First-principles data

Sc2PbTiO6 (space group R3, rhombohedral) (+3.6% biaxial strain in the (0001) plane) was studied in r²SCAN, where its lattice strain perpendicular to the (0001) planes equals -2.913 %.

GeSc2STe3 (space group R3m, rhombohedral) (-1% biaxial strain in the (0001) plane) was studied in r2SCAN+rVV10, where its lattice strain perpendicular to the (0001) planes equals 0.554 %.